| Compound | Symmetry | Method | Result | measured |
|---|---|---|---|---|
| CsPaSe3 | P63/mmc | r2SCAN+rVV10 | mean atomic volume 35.4 Å³/atom | - |
| chalcopyrite CaGeN2 | - | an optimally tuned hybrid with spin-orbit coupling | theoretical energy band gap 4.40 eV | - |
| UPt2B | P6222 | PBE | mean atomic volume 16.8 Å³/atom | - |
| P | Pm-3m | optB86b-vdW | enthalpy of formation 0.07 eV per atom | P (phase not stated): formation enthalpy = -4.2 kcal/mol, or -0.182 eV/atom (relative to solid P4) |
| Cs3TlF6 | Fm-3m | PBEsol | magnetic moment 0.00 μB/atom | - |
| KBiP2O7 | P1 | r2SCAN | ρ 4.14 g/cm3; decomposition energy (negative if stable) 25 meV/atom; E_coh per atom 4.94 eV per atom | - |
| ThHfBr8 | I-4m2 | r2SCAN+rVV10 | magnetic moment 0.00 μB/atom | - |
| Li4BN2(N3) | P4/mmm | r2SCAN+rVV10 | lowest zone-centre optical mode frequency 58 cm^-1; highest optical phonon frequency for q → 0 including the nonanalytic term 2258 cm^-1 | - |
| Ba2CoRuO6 | C2/m | r2SCAN+U | theoretical E_g^dir 0.88 eV | - |
| Rb2SnI | I-42m | r2SCAN+rVV10 | relative mass loss Δm/m_0 for the first I removal step 30.5 % | - |
| ZnB2O4 | I-4 | PBE | magnetic moment 0.00 μB/atom | - |
| Pb2Fe2O5 | Fdd2 | r2SCAN+U | largest site-resolved magnetic moment 3.74 Bohr magnetons; saturation magnetization 0.00 T; energy advantage of parallel spin alignment over the best alternative arrangement -130 meV per magnetic atom | - |
| double perovskite Ba2MnWO6 | - | r2SCAN with spin-orbit coupling in second variation | orbital magnetic moment of the most magnetic atom (r2SCAN) 0.009 Bohr magnetons | - |
| BaMgNH | R-3m | r2SCAN | mean atomic volume 16.9 Å³/atom | - |
| Cs2MnPdCl6 | Cmcm | r2SCAN+U+rVV10 | ρ 4.14 g/cm3; decomposition energy (negative if stable) 15 meV/atom | - |
| BaZnOS | Cmcm | HSEsol | enthalpy of formation -1.99 eV per atom | - |
| Lu2O2(SeO3) | Cc | HSE06 | theoretical E_g^dir 4.60 eV; ρ 8.08 g/cm3; decomposition energy (negative if stable) 109 meV/atom | - |
| double perovskite Mn3TeO6 | - | r2SCAN | largest site-resolved magnetic moment 4.14 Bohr magnetons; saturation magnetization 0.00 T; energy advantage of parallel spin alignment over the best alternative arrangement -42 meV per magnetic atom | - |
| ζ-Mn2N | - | r2SCAN | ρ 6.12 g/cm3; decomposition energy (negative if stable) 49 meV/atom; DOS at the Fermi level 0.38 per eV per atom | Mn2N (phase not stated): density = 6.51 g/cm³ (X-ray) |
| LiCuF2 | R-3m | HSE06 | theoretical energy band gap 3.62 eV | - |
| GeS2 | P42/nmc | rev-vdW-DF2 | magnetic moment 0.00 μB/atom | - |
| orthorhombic GdNiO3 | - | PBE | ρ 7.94 g/cm3; decomposition energy (negative if stable) -1 meV/atom; E_coh per atom 5.70 eV per atom; DOS at the Fermi level 0.19 per eV per atom | - |
| LiMnRuCl6 | P312 | r2SCAN+U+rVV10 | theoretical energy band gap 0.35 eV | - |
| La2FeGa6 | Fm-3m | r2SCAN | mean atomic volume 20.0 Å³/atom | - |